Computed values

1. orthorhombic TiCuGe [Pnma, No. 62], r²SCAN geometry, b < a < c setting: HSE ballistic conductance per area (across the (001) plane) 0.317 ×10¹⁵ S/m², ballistic conductance per area (across the (100) plane) 0.438 ×10¹⁵ S/m², ballistic conductance per area (across the (010) plane) 0.350 ×10¹⁵ S/m², ballistic conductance per area (across the (110) plane) 0.366 ×10¹⁵ S/m², ballistic conductance per area (across the (101) plane) 0.413 ×10¹⁵ S/m², ballistic conductance per area (across the (011) plane) 0.341 ×10¹⁵ S/m²
2. C54 TiSi2, a shortest, b intermediate, c longest: r²SCAN (remark: not checked against measurements) ballistic conductance per area (across the (111) plane) 0.642 ×10¹⁵ S/m², ballistic conductance per area (mean over all planes) 0.621 ×10¹⁵ S/m²
3. CaCu5-type YCu5 [P6/mmm], r2SCAN structure: r²SCAN+SOC ballistic conductance per area (across the (0001) plane) 0.972 ×10¹⁵ S/m², ballistic conductance per area (across the (10-10) plane) 0.590 ×10¹⁵ S/m², ballistic conductance per area (across the (11-20) plane) 0.622 ×10¹⁵ S/m², ballistic conductance per area (across the (10-11) plane) 0.880 ×10¹⁵ S/m²
4. half-Heusler MgCuBi [F-43m, No. 216], geometry optimized at the r²SCAN level: LAK ballistic conductance per area (across the (001) plane) 0.223 ×10¹⁵ S/m², ballistic conductance per area (across the (110) plane) 0.227 ×10¹⁵ S/m², ballistic conductance per area (across the (111) plane) 0.231 ×10¹⁵ S/m²
5. tetragonal PdTl2 [I4/mcm, No. 140], geometry optimized at the r²SCAN level: r²SCAN ballistic conductance per area (across the (001) plane) 0.453 ×10¹⁵ S/m², ballistic conductance per area (across the (100) plane) 0.521 ×10¹⁵ S/m², ballistic conductance per area (across the (110) plane) 0.501 ×10¹⁵ S/m², ballistic conductance per area (across the (101) plane) 0.473 ×10¹⁵ S/m², ballistic conductance per area (across the (111) plane) 0.498 ×10¹⁵ S/m²
6. orthorhombic Mo2RuB2 [Pnnm, No. 58], r2SCAN-relaxed structure, c < a < b: GGA-PBEsol ballistic conductance per area (across the (001) plane) 0.742 ×10¹⁵ S/m², ballistic conductance per area (across the (100) plane) 0.444 ×10¹⁵ S/m², ballistic conductance per area (across the (010) plane) 0.609 ×10¹⁵ S/m², ballistic conductance per area (across the (110) plane) 0.527 ×10¹⁵ S/m², ballistic conductance per area (across the (101) plane) 0.698 ×10¹⁵ S/m², ballistic conductance per area (across the (011) plane) 0.730 ×10¹⁵ S/m²
7. orthorhombic BaCu2P4 [Fddd, No. 70], structure optimized with r2SCAN, axes chosen so that c > b > a: r²SCAN+SOC ballistic conductance per area (across the (111) plane) 0.0759 ×10¹⁵ S/m²
8. shandite (Ni3Pb2S2), geometry optimized at the r²SCAN level: GGA-PBEsol ballistic conductance per area (across the (0001) plane) 0.204 ×10¹⁵ S/m², ballistic conductance per area (across the (10-10) plane) 0.190 ×10¹⁵ S/m², ballistic conductance per area (across the (11-20) plane) 0.188 ×10¹⁵ S/m², ballistic conductance per area (across the (10-11) plane) 0.194 ×10¹⁵ S/m²
9. tetragonal BaAg2As2 [I4/mmm, No. 139], geometry optimized at the r²SCAN level: r²SCAN ballistic conductance per area (across the (001) plane) 0.248 ×10¹⁵ S/m², ballistic conductance per area (across the (100) plane) 0.160 ×10¹⁵ S/m², ballistic conductance per area (across the (110) plane) 0.170 ×10¹⁵ S/m², ballistic conductance per area (across the (101) plane) 0.172 ×10¹⁵ S/m², ballistic conductance per area (across the (111) plane) 0.175 ×10¹⁵ S/m²
10. orthorhombic LuNi [Pnma, No. 62], r²SCAN geometry, b < c < a setting: HSE ballistic conductance per area (across the (111) plane) 0.587 ×10¹⁵ S/m²
11. NiSi2 [Fm-3m], r2SCAN structure: r²SCAN ballistic conductance per area (across the (001) plane) 0.509 ×10¹⁵ S/m², ballistic conductance per area (across the (110) plane) 0.539 ×10¹⁵ S/m², ballistic conductance per area (across the (111) plane) 0.572 ×10¹⁵ S/m²
12. cubic CuS2 [Pa-3, No. 205], geometry optimized at the r²SCAN level: LAK ballistic conductance per area (across the (001) plane) 0.543 ×10¹⁵ S/m², ballistic conductance per area (across the (110) plane) 0.579 ×10¹⁵ S/m², ballistic conductance per area (across the (111) plane) 0.606 ×10¹⁵ S/m²
13. Ba3Sn5 [Cmcm], r2SCAN structure, axes b < a < c: GGA-PBEsol ballistic conductance per area (across the (001) plane) 0.206 ×10¹⁵ S/m², ballistic conductance per area (across the (100) plane) 0.164 ×10¹⁵ S/m², ballistic conductance per area (across the (010) plane) 0.196 ×10¹⁵ S/m², ballistic conductance per area (across the (110) plane) 0.190 ×10¹⁵ S/m², ballistic conductance per area (across the (101) plane) 0.185 ×10¹⁵ S/m², ballistic conductance per area (across the (011) plane) 0.205 ×10¹⁵ S/m²
14. AuCu3-type YSn3 [Pm-3m, No. 221]: LAK (remark: not checked against measurements) ballistic conductance per area (across the (001) plane) 0.859 ×10¹⁵ S/m², ballistic conductance per area (across the (110) plane) 0.825 ×10¹⁵ S/m², ballistic conductance per area (across the (111) plane) 0.817 ×10¹⁵ S/m², ballistic conductance per area (mean over all planes) 0.837 ×10¹⁵ S/m²
15. orthorhombic K3Au5In [Imma, No. 74], crystal structure from r2SCAN, cell edges a, c, b in order of increasing length: GGA-PBEsol ballistic conductance per area (across the (001) plane) 0.178 ×10¹⁵ S/m², ballistic conductance per area (across the (100) plane) 0.236 ×10¹⁵ S/m², ballistic conductance per area (across the (010) plane) 0.178 ×10¹⁵ S/m², ballistic conductance per area (across the (110) plane) 0.237 ×10¹⁵ S/m², ballistic conductance per area (across the (101) plane) 0.218 ×10¹⁵ S/m², ballistic conductance per area (across the (011) plane) 0.176 ×10¹⁵ S/m²
16. orthorhombic NbNi3 [Pmmn, No. 59], crystal structure from r2SCAN, cell edges a, c, b in order of increasing length: LAK ballistic conductance per area (across the (001) plane) 0.348 ×10¹⁵ S/m², ballistic conductance per area (across the (100) plane) 0.604 ×10¹⁵ S/m², ballistic conductance per area (across the (010) plane) 0.656 ×10¹⁵ S/m², ballistic conductance per area (across the (110) plane) 0.597 ×10¹⁵ S/m², ballistic conductance per area (across the (101) plane) 0.528 ×10¹⁵ S/m², ballistic conductance per area (across the (011) plane) 0.525 ×10¹⁵ S/m²
17. tetragonal CaPd2P2 [I4/mmm, No. 139]: r²SCAN (remark: not checked against measurements) ballistic conductance per area (across the (001) plane) 0.661 ×10¹⁵ S/m², ballistic conductance per area (across the (100) plane) 0.486 ×10¹⁵ S/m², ballistic conductance per area (across the (110) plane) 0.501 ×10¹⁵ S/m², ballistic conductance per area (across the (101) plane) 0.534 ×10¹⁵ S/m², ballistic conductance per area (across the (111) plane) 0.515 ×10¹⁵ S/m², ballistic conductance per area (mean over all planes) 0.567 ×10¹⁵ S/m²
18. LiCaPb [P-6m2], r2SCAN structure: r²SCAN+SOC ballistic conductance per area (across the (0001) plane) 0.153 ×10¹⁵ S/m², ballistic conductance per area (across the (10-10) plane) 0.192 ×10¹⁵ S/m², ballistic conductance per area (across the (11-20) plane) 0.199 ×10¹⁵ S/m², ballistic conductance per area (across the (10-11) plane) 0.188 ×10¹⁵ S/m²
19. NiAs-type IrSb, geometry optimized at the r²SCAN level: GGA-PBEsol (remark: the lattice has imaginary phonons at 295 K in one or more functionals) ballistic conductance per area (across the (0001) plane) 0.841 ×10¹⁵ S/m², ballistic conductance per area (across the (10-10) plane) 0.806 ×10¹⁵ S/m², ballistic conductance per area (across the (11-20) plane) 0.781 ×10¹⁵ S/m², ballistic conductance per area (across the (10-11) plane) 0.786 ×10¹⁵ S/m²
20. orthorhombic TaB [Cmcm, No. 63], r2SCAN-relaxed structure, c < a < b: r²SCAN ballistic conductance per area (across the (001) plane) 0.560 ×10¹⁵ S/m², ballistic conductance per area (across the (100) plane) 0.446 ×10¹⁵ S/m², ballistic conductance per area (across the (010) plane) 0.554 ×10¹⁵ S/m², ballistic conductance per area (across the (110) plane) 0.462 ×10¹⁵ S/m², ballistic conductance per area (across the (101) plane) 0.489 ×10¹⁵ S/m², ballistic conductance per area (across the (011) plane) 0.561 ×10¹⁵ S/m²
21. orthorhombic TaPd2 [Immm, No. 71], structure optimized with r2SCAN, axes chosen so that c > b > a: HSE ballistic conductance per area (across the (001) plane) 0.497 ×10¹⁵ S/m², ballistic conductance per area (across the (100) plane) 0.902 ×10¹⁵ S/m², ballistic conductance per area (across the (010) plane) 0.880 ×10¹⁵ S/m², ballistic conductance per area (across the (110) plane) 0.888 ×10¹⁵ S/m², ballistic conductance per area (across the (101) plane) 0.887 ×10¹⁵ S/m², ballistic conductance per area (across the (011) plane) 0.830 ×10¹⁵ S/m²
22. CsCl-type TiRh, geometry optimized at the r²SCAN level: r²SCAN+SOC (remark: the lattice has imaginary phonons at 295 K in one or more functionals) ballistic conductance per area (across the (001) plane) 1.35 ×10¹⁵ S/m², ballistic conductance per area (across the (110) plane) 1.36 ×10¹⁵ S/m², ballistic conductance per area (across the (111) plane) 1.38 ×10¹⁵ S/m²
23. orthorhombic IrPdB [Fdd2, No. 43], r2SCAN-relaxed structure, c < a < b: HSE ballistic conductance per area (across the (111) plane) 0.436 ×10¹⁵ S/m²
24. orthorhombic YCd3 [Cmcm, No. 63], r2SCAN-relaxed structure, c < a < b: LAK ballistic conductance per area (across the (001) plane) 0.560 ×10¹⁵ S/m², ballistic conductance per area (across the (100) plane) 0.392 ×10¹⁵ S/m², ballistic conductance per area (across the (010) plane) 0.418 ×10¹⁵ S/m², ballistic conductance per area (across the (110) plane) 0.401 ×10¹⁵ S/m², ballistic conductance per area (across the (101) plane) 0.520 ×10¹⁵ S/m², ballistic conductance per area (across the (011) plane) 0.547 ×10¹⁵ S/m²